Relaxed structures from a DFT study of Mn substituting for Ni at the Σ5 (310)[001] symmetric tilt grain boundary in fluorite NiSi2

They can include metastable forms and reference structures, such as a clean host or a free molecule. Learned potentials proposed many of the starting structures, and made any amorphous part.

A periodic cell (1 Mn, 55 Ni and 112 Si atoms, net moment 2.1 μB), relaxed in r2SCAN with the first 26 atoms held:
168
Lattice="5.3861 8.5162 0 -5.3861 8.5162 0 0 0 24.5604" pbc="T T T"
Ni -2.555 5.174 0.981
Ni 2.831 5.174 0.981
Si -3.897 9 1.099
Si 1.489 9.001 1.099
Si -1.43 9.138 1.162
Si 3.956 9.138 1.162
Ni 0.074 2.162 1.95
Ni 0.074 10.678 1.95
Ni -0.148 6.167 22.592
Ni -0.148 14.683 22.592
Si -3.992 10.443 22.722
Si 1.394 10.443 22.722
Si -1.388 10.543 22.737
Si 3.998 10.544 22.737
Si -1.474 4.523 23.595
Si -1.474 13.039 23.595
Si 1.407 4.787 23.678
Ni -2.56 8.873 23.684
Ni 2.826 8.874 23.684
Si 1.407 13.303 23.678
Ni -4.142 7.049 24.383
Si -1.248 7.027 24.362
Ni 1.244 7.049 24.383
Si 4.138 7.027 24.362
Si 0.133 2.947 24.469
Si 0.133 11.463 24.469
Si -3.951 6.647 2.03
Si 1.435 6.646 2.029
Si -1.299 6.663 2.139
Si 4.089 6.661 2.139
Si -1.291 3.991 2.629
Si 1.468 3.997 2.637
Si -1.292 12.507 2.63
Si 1.468 12.512 2.636
Ni -2.607 8.313 3.022
Ni 2.781 8.314 3.017
Ni 0.084 5.719 3.65
Si -3.973 10.015 3.688
Si -1.246 10.019 3.715
Si 1.413 10.014 3.687
Si 4.142 10.017 3.716
Ni 0.086 14.233 3.651
Ni -2.612 11.724 4.501
Ni 2.775 11.721 4.498
Si -3.979 7.413 4.584
Si -1.243 7.432 4.625
Si 1.406 7.417 4.577
Si 4.146 7.435 4.62
Si -1.274 4.875 5.319
Si 1.433 4.874 5.318
Si -1.272 13.392 5.32
Si 1.436 13.388 5.318
Ni 0.102 0.616 5.432
Ni 0.099 9.133 5.43
Si -1.274 2.313 6.202
Si 1.459 2.313 6.207
Si -1.275 10.829 6.201
Si 1.46 10.829 6.207
Ni -2.625 6.555 6.266
Ni 2.762 6.563 6.252
Ni 0.08 4.016 6.991
Ni 0.086 12.53 6.991
Si -3.961 8.261 7.114
Si -1.261 8.263 7.106
Si 1.425 8.263 7.11
Si 4.127 8.261 7.107
Si -1.263 5.678 7.913
Si 1.399 5.694 7.896
Ni -2.58 9.943 7.924
Ni 2.807 9.943 7.919
Si -1.258 14.2 7.892
Si 1.406 14.201 7.919
Si 1.442 3.146 8.677
Si -1.247 3.154 8.713
Si -1.243 11.668 8.706
Si 1.454 11.666 8.682
Ni 0.045 7.386 8.773
Ni 0.044 15.896 8.777
Ni 2.777 4.82 9.52
Ni -2.605 4.809 9.563
Si -3.963 9.075 9.602
Si 1.429 9.079 9.595
Si -1.298 9.123 9.801
Si 4.079 9.112 9.803
Ni 0.152 2.33 10.303
Ni 0.166 10.861 10.306
Si -1.386 6.584 10.445
Si 3.996 6.572 10.441
Si -3.985 6.496 10.46
Si 1.387 6.485 10.451
Si 1.46 4.002 11.251
Si -1.389 12.274 11.329
Si 1.474 12.512 11.321
Si -1.386 3.731 11.393
Ni 2.568 8.148 11.409
Ni -2.796 8.15 11.405
Ni -1.292 10.038 12.086
Si 1.269 10.014 12.08
Ni 4.127 9.996 12.094
Si -4.011 10.068 12.057
Si -0.108 5.576 12.191
Si -0.109 14.104 12.19
Mn -2.788 11.94 13.255
Ni 2.566 11.861 13.264
Si -3.959 7.945 13.437
Si 1.426 7.9 13.445
Si 3.913 8.039 13.379
Si -1.467 8.059 13.382
Ni -0.082 6.367 14.235
Ni -0.043 14.893 14.23
Si -1.416 10.384 14.327
Si 3.968 10.383 14.306
Si -4.074 10.382 14.426
Si 1.307 10.367 14.425
Si -1.458 4.523 14.919
Si 1.301 13.047 14.909
Si 1.28 4.545 14.965
Si -1.421 13.056 14.964
Ni -2.77 8.719 15.309
Ni 2.619 8.715 15.299
Ni -0.091 2.796 15.946
Si -4.123 7.017 15.998
Si -1.413 7.017 15.973
Si 1.255 7.011 15.993
Si 3.986 7.016 15.964
Ni -0.053 11.314 15.954
Ni -2.768 5.304 16.785
Ni 2.624 5.326 16.809
Si -4.136 9.603 16.905
Si -1.395 9.619 16.866
Si 1.262 9.597 16.91
Si 3.982 9.616 16.869
Si -1.432 3.639 17.612
Si 1.281 3.643 17.6
Si -1.422 12.162 17.602
Si 1.29 12.153 17.62
Ni -0.09 7.896 17.709
Ni -0.092 16.412 17.71
Si -1.449 6.199 18.488
Si 1.284 6.209 18.5
Ni -2.754 10.479 18.546
Si -1.45 14.724 18.506
Si 1.281 14.716 18.484
Ni 2.635 10.469 18.559
Ni -0.073 4.5 19.274
Ni -0.076 13.016 19.278
Si -4.115 8.769 19.386
Si -1.419 8.769 19.393
Si 1.268 8.764 19.391
Si 3.971 8.765 19.398
Si -1.393 2.827 20.198
Si 1.273 2.836 20.195
Ni -2.799 7.082 20.202
Ni 2.586 7.088 20.218
Si -1.399 11.344 20.198
Si 1.27 11.352 20.195
Si -1.439 5.364 20.967
Si 1.251 5.356 20.996
Si -1.44 13.88 20.97
Si 1.253 13.873 20.996
Ni -0.034 1.128 21.054
Ni -0.04 9.645 21.052
Ni -2.772 12.22 21.84
Ni 2.616 12.22 21.837
Si -1.415 7.945 21.877
Si 3.973 7.948 21.881
Si -4.075 7.908 22.084
Si 1.31 7.91 22.088

A periodic cell (1 Mn, 55 Ni and 112 Si atoms, net moment 1.6 μB), relaxed in r2SCAN with the first 26 atoms held:
168
Lattice="5.3861 8.5162 0 -5.3861 8.5162 0 0 0 24.5604" pbc="T T T"
Ni -2.555 5.174 0.981
Ni 2.831 5.174 0.981
Si -3.897 9 1.099
Si 1.489 9.001 1.099
Si -1.43 9.138 1.162
Si 3.956 9.138 1.162
Ni 0.074 2.162 1.95
Ni 0.074 10.678 1.95
Ni -0.148 6.167 22.592
Ni -0.148 14.683 22.592
Si -3.992 10.443 22.722
Si 1.394 10.443 22.722
Si -1.388 10.543 22.737
Si 3.998 10.544 22.737
Si -1.474 4.523 23.595
Si -1.474 13.039 23.595
Si 1.407 4.787 23.678
Ni -2.56 8.873 23.684
Ni 2.826 8.874 23.684
Si 1.407 13.303 23.678
Ni -4.142 7.049 24.383
Si -1.248 7.027 24.362
Ni 1.244 7.049 24.383
Si 4.138 7.027 24.362
Si 0.133 2.947 24.469
Si 0.133 11.463 24.469
Si -3.954 6.644 2.029
Si 1.437 6.649 2.025
Si -1.301 6.666 2.135
Si 4.091 6.66 2.139
Si -1.293 3.989 2.628
Si 1.468 3.994 2.635
Si -1.291 12.506 2.631
Si 1.468 12.512 2.635
Ni -2.615 8.311 3.017
Ni 2.784 8.31 3.02
Ni 0.085 5.716 3.631
Si -3.976 10.013 3.692
Si -1.251 10.013 3.71
Si 1.414 10.009 3.684
Si 4.142 10.016 3.719
Ni 0.086 14.23 3.654
Ni -2.612 11.717 4.499
Ni 2.773 11.719 4.496
Si -3.982 7.415 4.585
Si -1.248 7.421 4.613
Si 1.408 7.404 4.574
Si 4.146 7.432 4.627
Si -1.273 4.877 5.303
Si 1.433 4.873 5.302
Si -1.275 13.385 5.322
Si 1.435 13.382 5.322
Ni 0.1 0.618 5.436
Ni 0.094 9.114 5.409
Si -1.28 2.316 6.211
Si 1.461 2.315 6.22
Si -1.27 10.816 6.194
Si 1.444 10.818 6.191
Ni 2.761 6.55 6.259
Ni -2.623 6.553 6.258
Ni 0.082 4.031 6.961
Ni 0.079 12.512 6.986
Si 1.412 8.249 7.1
Si -3.956 8.263 7.119
Si -1.254 8.25 7.101
Si 4.117 8.263 7.108
Si -1.263 5.673 7.91
Si 1.407 5.679 7.917
Ni -2.555 9.936 7.914
Ni 2.767 9.936 7.892
Si -1.259 14.183 7.899
Si 1.393 14.197 7.895
Si -1.26 3.155 8.699
Si 1.449 3.154 8.684
Si -1.252 11.674 8.719
Si 1.445 11.664 8.689
Ni 0.052 7.383 8.774
Ni 0.045 15.88 8.752
Ni -2.635 4.833 9.543
Ni 2.795 4.834 9.561
Si -3.957 9.076 9.602
Si 1.425 9.082 9.599
Si -1.302 9.113 9.805
Si 4.072 9.105 9.766
Mn 0.124 2.328 10.334
Ni 0.152 10.864 10.32
Si -3.998 6.505 10.449
Si -1.369 6.557 10.44
Si 4.01 6.601 10.444
Si 1.389 6.483 10.469
Si 1.471 3.984 11.315
Si 1.491 12.511 11.311
Si -1.392 3.77 11.396
Ni -2.774 8.117 11.421
Ni 2.567 8.156 11.418
Si -1.408 12.263 11.402
Si -3.997 10.032 12.047
Ni -1.259 9.998 12.107
Si 1.242 10.008 12.092
Ni 4.172 9.984 12.111
Si -0.101 5.581 12.221
Si -0.108 14.085 12.197
Ni -2.798 11.876 13.29
Ni 2.572 11.874 13.269
Si -3.944 7.913 13.444
Si -1.464 8.034 13.39
Si 3.912 8.035 13.387
Si 1.441 7.903 13.454
Ni -0.058 14.876 14.238
Ni -0.052 6.367 14.256
Si -1.413 10.391 14.321
Si 3.964 10.39 14.316
Si -4.085 10.359 14.405
Si 1.315 10.384 14.428
Si -1.451 4.527 14.923
Si 1.31 4.529 14.922
Si -1.449 13.043 14.932
Si 1.308 13.051 14.919
Ni -2.757 8.723 15.307
Ni 2.62 8.728 15.31
Ni -0.07 2.802 15.934
Ni -0.067 11.318 15.944
Si -4.122 7.018 15.997
Si -1.398 7.024 15.985
Si 1.264 7.023 16.013
Si 3.985 7.022 15.971
Ni -2.761 5.314 16.791
Ni 2.626 5.316 16.793
Si -4.13 9.605 16.902
Si -1.39 9.62 16.871
Si 1.255 9.603 16.914
Si 3.995 9.624 16.869
Si -1.42 3.644 17.602
Si 1.285 3.643 17.603
Si -1.422 12.163 17.605
Si 1.288 12.16 17.61
Ni -0.086 7.903 17.728
Ni -0.086 16.416 17.713
Si -1.447 6.204 18.496
Si 1.287 6.204 18.493
Ni -2.752 10.479 18.546
Si -1.445 14.721 18.497
Si 1.285 14.72 18.489
Ni 2.638 10.478 18.551
Ni -0.072 4.501 19.276
Ni -0.072 13.017 19.278
Si -4.113 8.771 19.387
Si -1.418 8.772 19.4
Si 1.275 8.772 19.396
Si 3.971 8.769 19.395
Si -1.393 2.83 20.198
Si 1.273 2.837 20.192
Ni -2.799 7.085 20.209
Ni 2.59 7.085 20.211
Si -1.395 11.346 20.196
Si 1.273 11.354 20.194
Si -1.439 5.364 20.968
Si 1.254 5.357 20.996
Si -1.438 13.88 20.969
Si 1.253 13.874 20.997
Ni -0.035 1.129 21.053
Ni -0.037 9.648 21.056
Ni -2.771 12.219 21.838
Ni 2.615 12.22 21.839
Si -1.413 7.947 21.879
Si 3.974 7.948 21.88
Si -4.076 7.908 22.085
Si 1.31 7.909 22.085

A slab (1 Mn, 55 Ni and 112 Si atoms, net moment 2.7 μB), relaxed in r2SCAN with the first 26 atoms held:
168
Lattice="5.3861 8.5162 0 -5.3861 8.5162 0 0 0 37.64" pbc="T T F"
Ni -0.23 6.217 18.13
Ni -0.23 14.733 18.13
Si -4.056 10.479 18.212
Si 1.33 10.479 18.212
Si -1.439 10.577 18.234
Si 3.947 10.577 18.234
Si -1.525 4.531 19.101
Si -1.525 13.046 19.101
Si 1.354 4.805 19.171
Ni -2.628 8.946 19.198
Ni 2.758 8.946 19.198
Si 1.354 13.321 19.171
Ni -4.043 7.02 19.839
Si -1.496 6.996 19.829
Ni 1.343 7.019 19.839
Si 3.89 6.996 19.829
Si 0.082 2.97 19.974
Si 0.082 11.487 19.974
Ni -2.606 5.163 21.07
Ni 2.78 5.162 21.07
Si -3.947 8.991 21.174
Si 1.439 8.991 21.174
Si -1.452 9.127 21.224
Si 3.934 9.127 21.224
Ni 0.034 2.175 22.011
Ni 0.034 10.691 22.011
Si 2.556 4.211 6.509
Si 2.554 12.725 6.508
Si 1.26 2.431 7.277
Si 1.259 10.946 7.277
Si -0.974 3.22 7.65
Si -0.974 11.735 7.651
Si 0.849 4.913 8.06
Si 0.85 13.43 8.06
Ni -0.113 0.995 8.221
Ni -0.115 9.51 8.221
Si -4.032 7.878 8.911
Si -1.598 7.871 8.908
Si 1.353 7.878 8.911
Si 3.788 7.872 8.908
Ni -2.832 12.038 9.004
Ni 2.553 12.038 9.004
Ni -0.075 6.219 9.739
Ni -0.075 14.736 9.738
Si -4.156 10.374 9.834
Si -1.477 10.365 9.805
Si 1.229 10.373 9.834
Si 3.909 10.366 9.805
Si -1.467 4.524 10.548
Si -1.466 13.041 10.548
Si 1.225 4.482 10.594
Si 1.225 12.999 10.595
Ni -2.823 8.768 10.792
Ni 2.563 8.769 10.791
Si -1.448 7.043 11.4
Si 3.938 7.043 11.4
Si -4.187 7.051 11.441
Si 1.199 7.051 11.441
Ni -0.121 2.786 11.505
Ni -0.121 11.303 11.505
Ni -2.819 5.379 12.317
Ni 2.567 5.379 12.317
Si -4.18 9.617 12.387
Si -1.467 9.633 12.374
Si 1.206 9.617 12.386
Si 3.919 9.634 12.374
Si -1.483 3.672 13.128
Si 1.234 3.669 13.149
Si -1.483 12.188 13.129
Si 1.234 12.185 13.149
Ni -0.151 7.904 13.173
Ni -0.151 16.42 13.173
Si -1.508 6.242 14.02
Si 1.222 6.241 14.003
Si 3.878 6.243 14.02
Si 1.222 14.758 14.003
Ni -2.815 10.506 14.058
Ni 2.571 10.507 14.057
Ni -0.133 4.533 14.8
Ni -0.132 13.05 14.8
Si -4.182 8.796 14.866
Si -1.473 8.793 14.881
Si 1.204 8.796 14.866
Si 3.913 8.793 14.881
Si -1.454 2.858 15.702
Si 1.209 2.863 15.707
Ni -2.866 7.132 15.728
Ni 2.52 7.132 15.728
Si -1.454 11.374 15.702
Si 1.209 11.38 15.706
Ni -0.098 1.147 16.545
Si -1.499 5.408 16.483
Si 1.181 5.404 16.519
Ni -0.097 9.664 16.545
Si -1.5 13.924 16.482
Si 1.182 13.921 16.519
Ni -2.83 12.257 17.336
Ni 2.556 12.258 17.337
Si -1.475 7.993 17.391
Si 3.911 7.993 17.391
Si -4.136 7.938 17.601
Si 1.25 7.939 17.601
Si -3.995 6.661 22.079
Si 1.38 6.652 22.088
Si -1.296 6.666 22.182
Si 4.073 6.68 22.174
Si -1.336 3.992 22.704
Si 1.431 3.995 22.704
Si -1.336 12.51 22.702
Si 1.432 12.517 22.705
Ni -2.631 8.312 23.072
Ni 2.729 8.314 23.072
Ni 0.052 5.691 23.729
Si -3.995 10.025 23.735
Ni 0.05 14.227 23.688
Si -1.284 10.021 23.785
Si 1.373 10.02 23.763
Si 4.085 10.031 23.76
Si -4.017 7.412 24.622
Si 1.367 7.41 24.642
Ni -2.647 11.724 24.557
Ni 2.733 11.727 24.559
Si -1.269 7.423 24.668
Si 4.115 7.425 24.651
Ni 0.056 0.631 25.423
Si -1.289 4.843 25.417
Si 1.386 4.84 25.422
Si -1.283 13.376 25.375
Si 1.377 13.376 25.381
Ni 0.055 9.135 25.501
Si -1.313 2.314 26.269
Si 1.411 2.314 26.27
Ni -2.661 6.535 26.263
Ni 2.754 6.533 26.265
Si -1.314 10.849 26.284
Si 1.411 10.849 26.285
Ni 0.046 3.962 27.137
Si -3.963 8.273 27.089
Si 4.064 8.273 27.09
Ni 0.045 12.534 27.083
Si -1.319 8.241 27.153
Si 1.418 8.24 27.151
Si -1.357 5.702 27.913
Si 1.452 5.701 27.915
Ni -2.64 9.937 27.924
Ni 2.743 9.935 27.922
Si -1.295 14.205 27.991
Si 1.39 14.204 27.988
Ni 0.05 15.943 28.629
Ni 0.047 7.337 28.718
Si -1.321 11.688 28.864
Si 1.419 11.686 28.858
Si -1.388 3.042 28.981
Si 1.484 3.044 28.977
Ni -2.647 4.892 29.621
Ni 2.744 4.894 29.626
Mn 0.049 4.786 29.71
Si -1.272 9.043 29.719
Si 1.371 9.041 29.712
Si -4.103 9.148 29.74
Si 4.204 9.153 29.746
Ni 0.052 10.724 30.302
Si -4.116 6.523 30.469
Si -1.17 15.042 30.465
Si -1.259 6.541 30.641
Si 1.352 6.543 30.641
Ni -2.711 8.128 31.12
Ni 2.807 8.128 31.117

A slab (1 Mn, 55 Ni and 112 Si atoms, net moment 2.9 μB), relaxed in r2SCAN with the first 26 atoms held:
168
Lattice="5.3861 8.5162 0 -5.3861 8.5162 0 0 0 37.64" pbc="T T F"
Ni -0.23 6.217 18.13
Ni -0.23 14.733 18.13
Si -4.056 10.479 18.212
Si 1.33 10.479 18.212
Si -1.439 10.577 18.234
Si 3.947 10.577 18.234
Si -1.525 4.531 19.101
Si -1.525 13.046 19.101
Si 1.354 4.805 19.171
Ni -2.628 8.946 19.198
Ni 2.758 8.946 19.198
Si 1.354 13.321 19.171
Ni -4.043 7.02 19.839
Si -1.496 6.996 19.829
Ni 1.343 7.019 19.839
Si 3.89 6.996 19.829
Si 0.082 2.97 19.974
Si 0.082 11.487 19.974
Ni -2.606 5.163 21.07
Ni 2.78 5.162 21.07
Si -3.947 8.991 21.174
Si 1.439 8.991 21.174
Si -1.452 9.127 21.224
Si 3.934 9.127 21.224
Ni 0.034 2.175 22.011
Ni 0.034 10.691 22.011
Si 2.555 4.21 6.508
Si 2.556 12.725 6.507
Si 1.26 2.431 7.277
Si 1.26 10.948 7.278
Si -0.974 11.735 7.649
Si -0.973 3.221 7.651
Si 0.851 4.914 8.06
Si 0.85 13.428 8.059
Ni -0.114 0.995 8.221
Ni -0.113 9.511 8.221
Si -4.032 7.879 8.911
Si -1.597 7.871 8.908
Si 1.354 7.878 8.911
Si 3.789 7.871 8.908
Ni -2.832 12.038 9.003
Ni 2.554 12.038 9.004
Ni -0.074 6.219 9.739
Ni -0.074 14.735 9.738
Si -4.156 10.373 9.834
Si -1.477 10.365 9.805
Si 1.23 10.374 9.834
Si 3.909 10.366 9.805
Si -1.466 4.525 10.548
Si -1.466 13.04 10.548
Si 1.226 4.482 10.595
Si 1.225 12.998 10.594
Ni -2.823 8.768 10.792
Ni 2.564 8.768 10.792
Si -4.187 7.05 11.441
Si -1.448 7.043 11.4
Si 3.938 7.042 11.4
Si 1.2 7.05 11.441
Ni -0.121 2.786 11.505
Ni -0.121 11.302 11.505
Ni -2.819 5.378 12.317
Ni 2.567 5.378 12.317
Si -4.18 9.617 12.387
Si -1.466 9.633 12.374
Si 1.206 9.617 12.386
Si 3.92 9.633 12.374
Si -1.483 3.671 13.128
Si 1.235 3.669 13.149
Si -1.483 12.187 13.128
Si 1.235 12.185 13.149
Ni -0.15 7.903 13.173
Ni -0.15 16.419 13.173
Si -1.508 6.242 14.02
Si 1.223 6.241 14.003
Si 3.878 6.242 14.02
Si 1.222 14.757 14.003
Ni -2.815 10.506 14.058
Ni 2.571 10.506 14.057
Ni -0.132 4.533 14.799
Ni -0.132 13.049 14.8
Si -4.182 8.795 14.866
Si -1.473 8.792 14.881
Si 1.204 8.795 14.866
Si 3.913 8.792 14.881
Si -1.454 2.858 15.702
Si 1.209 2.863 15.707
Ni -2.865 7.132 15.729
Ni 2.521 7.132 15.729
Si -1.454 11.374 15.702
Si 1.209 11.379 15.707
Ni -0.098 1.147 16.544
Si -1.499 5.407 16.482
Si 1.181 5.404 16.519
Ni -0.098 9.663 16.544
Si -1.499 13.924 16.483
Si 1.181 13.92 16.519
Ni -2.83 12.258 17.336
Ni 2.556 12.258 17.336
Si -1.475 7.993 17.392
Si 3.911 7.993 17.391
Si -4.136 7.938 17.601
Si 1.25 7.938 17.601
Si -4.002 6.659 22.082
Si 1.382 6.659 22.086
Si -1.3 6.676 22.175
Si 4.084 6.677 22.18
Si -1.336 3.992 22.715
Si 1.423 4.006 22.708
Si -1.329 12.517 22.708
Si 1.43 12.512 22.718
Ni -2.644 8.307 23.064
Ni 2.74 8.305 23.086
Ni 0.044 5.707 23.713
Si -3.986 10.034 23.729
Si 1.378 10.023 23.745
Ni 0.057 14.224 23.711
Si -1.312 10.039 23.753
Si 4.095 10.027 23.768
Ni -2.651 11.736 24.547
Si -3.995 7.4 24.644
Ni 2.736 11.717 24.583
Si -1.296 7.412 24.673
Si 1.363 7.407 24.656
Si 4.117 7.419 24.683
Ni 0.1 0.64 25.416
Si -1.293 4.861 25.403
Si 1.393 4.864 25.4
Ni 0.009 9.158 25.417
Si -1.301 13.382 25.392
Si 1.387 13.375 25.407
Si -1.289 2.31 26.282
Si 1.428 2.325 26.283
Ni -2.647 6.533 26.322
Ni 2.737 6.518 26.298
Si -1.334 10.841 26.282
Si 1.384 10.827 26.285
Ni 0.062 3.987 27.07
Si -3.98 8.276 27.146
Si -1.308 8.275 27.148
Si 1.335 8.316 27.056
Si 4.148 8.319 27.057
Ni 0.025 12.504 27.069
Ni -2.642 9.965 27.941
Ni 2.744 9.966 27.866
Si 1.346 5.591 28.016
Si -1.28 5.653 27.985
Si -1.257 14.108 28.016
Si 1.37 14.168 27.982
Ni 0.054 7.376 28.69
Ni 0.037 15.891 28.684
Si -1.332 3.147 28.829
Mn 2.736 7.414 28.755
Si 1.421 11.657 28.826
Si 1.405 3.139 28.974
Si -1.312 11.656 28.977
Ni -2.652 4.87 29.59
Ni 2.737 4.91 29.71
Si -3.986 9.021 29.704
Si -1.306 9.024 29.715
Ni -0.077 2.037 30.256
Si 1.469 8.757 30.324
Si 3.991 8.772 30.308
Ni 0.17 10.556 30.263
Si -1.212 6.46 30.455
Si 1.297 14.978 30.456
Si 1.183 6.393 30.638
Si -1.102 14.918 30.625
Ni -2.65 8.011 31.159

A slab (56 Ni and 112 Si atoms), relaxed in r2SCAN with the first 26 atoms held:
168
Lattice="5.3861 8.5162 0 -5.3861 8.5162 0 0 0 37.64" pbc="T T F"
Ni -0.23 6.217 18.13
Ni -0.23 14.733 18.13
Si -4.056 10.479 18.212
Si 1.33 10.479 18.212
Si -1.439 10.577 18.234
Si 3.947 10.577 18.234
Si -1.525 4.531 19.101
Si -1.525 13.046 19.101
Si 1.354 4.805 19.171
Ni -2.628 8.946 19.198
Ni 2.758 8.946 19.198
Si 1.354 13.321 19.171
Ni -4.043 7.02 19.839
Si -1.496 6.996 19.829
Ni 1.343 7.019 19.839
Si 3.89 6.996 19.829
Si 0.082 2.97 19.974
Si 0.082 11.487 19.974
Ni -2.606 5.163 21.07
Ni 2.78 5.162 21.07
Si -3.947 8.991 21.174
Si 1.439 8.991 21.174
Si -1.452 9.127 21.224
Si 3.934 9.127 21.224
Ni 0.034 2.175 22.011
Ni 0.034 10.691 22.011
Si 2.554 4.209 6.508
Si 2.554 12.726 6.508
Si 1.26 2.43 7.277
Si 1.26 10.947 7.277
Si -0.976 3.217 7.649
Si -0.974 11.736 7.651
Si 0.847 4.911 8.059
Si 0.85 13.43 8.06
Ni -0.115 0.994 8.221
Ni -0.114 9.511 8.221
Si -4.033 7.878 8.911
Si -1.598 7.871 8.908
Si 1.353 7.88 8.912
Si 3.788 7.871 8.909
Ni -2.833 12.038 9.004
Ni 2.554 12.038 9.004
Ni -0.074 6.219 9.738
Ni -0.075 14.735 9.739
Si -4.156 10.373 9.834
Si -1.477 10.366 9.805
Si 1.23 10.374 9.834
Si 3.909 10.366 9.805
Si -1.466 4.525 10.548
Si -1.467 13.041 10.548
Si 1.225 4.483 10.594
Si 1.225 12.999 10.595
Ni -2.823 8.769 10.792
Ni 2.563 8.769 10.792
Si -1.448 7.043 11.4
Si 3.938 7.043 11.4
Si -4.187 7.05 11.441
Si 1.199 7.051 11.441
Ni -0.121 2.786 11.505
Ni -0.121 11.303 11.505
Ni -2.819 5.379 12.317
Ni 2.567 5.379 12.317
Si -4.18 9.617 12.387
Si -1.466 9.633 12.374
Si 1.206 9.617 12.387
Si 3.92 9.633 12.375
Si -1.483 3.671 13.128
Si 1.235 3.669 13.149
Si -1.483 12.188 13.128
Si 1.235 12.185 13.149
Ni -0.151 7.903 13.173
Ni -0.151 16.419 13.173
Si -1.508 6.242 14.02
Si 1.222 6.241 14.004
Si 3.878 6.242 14.02
Si 1.222 14.758 14.004
Ni -2.815 10.506 14.057
Ni 2.571 10.507 14.057
Ni -0.132 4.533 14.799
Ni -0.132 13.049 14.799
Si -4.182 8.795 14.866
Si -1.473 8.792 14.881
Si 1.204 8.795 14.866
Si 3.913 8.792 14.881
Si -1.454 2.858 15.702
Si 1.209 2.863 15.707
Ni -2.865 7.132 15.729
Ni 2.52 7.132 15.729
Si -1.454 11.374 15.702
Si 1.209 11.379 15.707
Ni -0.098 1.147 16.544
Si -1.498 5.407 16.482
Si 1.181 5.404 16.519
Ni -0.098 9.663 16.544
Si -1.499 13.924 16.483
Si 1.181 13.92 16.519
Ni -2.83 12.257 17.336
Ni 2.556 12.258 17.335
Si -1.475 7.993 17.392
Si 3.911 7.993 17.392
Si -4.136 7.938 17.601
Si 1.25 7.938 17.601
Si -4.003 6.659 22.083
Si 1.382 6.659 22.086
Si -1.3 6.676 22.176
Si 4.085 6.676 22.181
Si -1.335 3.993 22.715
Si 1.421 4.006 22.712
Si -1.327 12.517 22.712
Si 1.43 12.513 22.717
Ni -2.645 8.307 23.063
Ni 2.74 8.305 23.085
Ni 0.044 5.71 23.717
Si -3.984 10.036 23.729
Si 1.378 10.024 23.744
Ni 0.058 14.227 23.715
Si -1.315 10.041 23.751
Si 4.095 10.028 23.767
Si -3.99 7.399 24.648
Ni -2.651 11.738 24.553
Ni 2.736 11.719 24.577
Si -1.302 7.411 24.675
Si 1.364 7.409 24.657
Si 4.117 7.421 24.683
Ni 0.106 0.639 25.41
Si -1.293 4.859 25.407
Si 1.39 4.861 25.405
Ni 0.002 9.157 25.41
Si -1.299 13.379 25.396
Si 1.387 13.374 25.41
Si -1.287 2.309 26.271
Si 1.432 2.317 26.289
Ni -2.647 6.534 26.333
Ni 2.737 6.513 26.304
Si -1.338 10.833 26.288
Si 1.382 10.826 26.271
Si 1.349 8.318 27.039
Si 4.133 8.321 27.041
Ni 0.064 3.977 27.068
Ni 0.024 12.495 27.065
Si -3.993 8.269 27.152
Si -1.295 8.269 27.154
Ni 2.741 9.968 27.842
Si 1.372 5.588 28.012
Si -1.261 5.656 27.982
Ni -2.642 9.953 27.951
Si -1.282 14.106 28.014
Si 1.351 14.172 27.978
Ni 0.098 7.366 28.673
Ni 2.739 7.497 28.674
Ni -0.004 15.884 28.669
Si -1.337 3.146 28.82
Si 1.427 11.66 28.817
Si 1.402 3.137 28.973
Si -1.308 11.654 28.974
Ni -2.651 4.88 29.577
Ni 2.738 4.92 29.708
Si -4.003 8.992 29.706
Si -1.286 8.993 29.713
Ni -0.093 2.015 30.234
Ni 0.188 10.533 30.238
Si -1.176 6.443 30.448
Si 1.504 8.736 30.357
Si 3.965 8.744 30.351
Si 1.264 14.963 30.446
Si -1.128 14.929 30.643
Si 1.212 6.405 30.651
Ni -2.648 7.969 31.136
